compound	case	theory	remark	100 eV total electron ionisation (EI) cross-section [Å²]	200 eV total electron ionisation (EI) cross-section [Å²]	500 eV total electron ionisation (EI) cross-section [Å²]	1000 eV total electron ionisation (EI) cross-section [Å²]
gaseous n-C6H14	name: hexane	binary-encounter-Bethe (BEB) theory on Hartree-Fock orbitals with an ωB97M-V threshold	not checked against measurements	15.8	12.5	7.29	4.41
gaseous Se(CF3)	name: (trifluoromethyl)selenium	binary-encounter-Bethe (BEB) theory on Hartree-Fock orbitals with an ωB97M-V threshold	not checked against measurements	7.48	6.49	4.13	2.59
gaseous TiCl4(PH3)	name: tetrachloro(phosphine)titanium	binary-encounter-Bethe (BEB) theory on Hartree-Fock orbitals with an ωB97M-V threshold	not checked against measurements; Hartree-Fock's electronic state may differ from DFT's	18.6	14.4	8.33	5.01
gaseous GaHMeCl	name: chlorohydrido(methyl)gallium	binary-encounter-Bethe (BEB) theory on Hartree-Fock orbitals with an ωB97M-V threshold	not checked against measurements	9.09	7.24	4.37	2.72
gaseous GaCl3(OH2)	name: aquatrichlorogallium	binary-encounter-Bethe (BEB) theory on Hartree-Fock orbitals with an ωB97M-V threshold	not checked against measurements	13.4	10.8	6.49	4.01
gaseous GaCl2(NSi2H6)	name: dichloro(disilylamido)gallium	binary-encounter-Bethe (BEB) theory on Hartree-Fock orbitals with an ωB97M-V threshold	not checked against measurements	17.2	13.5	7.93	4.84
gaseous TiCl3(OiPr)	name: trichloro(isopropoxo)titanium	binary-encounter-Bethe (BEB) theory on Hartree-Fock orbitals with an ωB97M-V threshold	not checked against measurements; Hartree-Fock's electronic state may differ from DFT's	20.0	16.1	9.51	5.78
gaseous SO2F	name: fluorodioxosulfur	binary-encounter-Bethe (BEB) theory on Hartree-Fock orbitals with an ωB97M-V threshold	not checked against measurements	5.57	5.02	3.26	2.05
gaseous ScCl2(SH)	name: dichloro(sulfanyl)scandium	binary-encounter-Bethe (BEB) theory on Hartree-Fock orbitals with an ωB97M-V threshold	not checked against measurements; Hartree-Fock's electronic state may differ from DFT's	12.5	9.64	5.53	3.32
gaseous OsO2Cl2	name: dichlorodioxoosmium	binary-encounter-Bethe (BEB) theory on Hartree-Fock orbitals with an ωB97M-V threshold	not checked against measurements; Hartree-Fock's electronic state may differ from DFT's	11.9	9.89	6.02	3.70
gaseous BCl2(O2CH)	name: dichloro(formato)borane	binary-encounter-Bethe (BEB) theory on Hartree-Fock orbitals with an ωB97M-V threshold	not checked against measurements	11.2	9.25	5.58	3.42
gaseous GeCl3(OEt)	name: trichloro(ethoxy)germane	binary-encounter-Bethe (BEB) theory on Hartree-Fock orbitals with an ωB97M-V threshold	not checked against measurements	17.3	13.8	8.06	4.88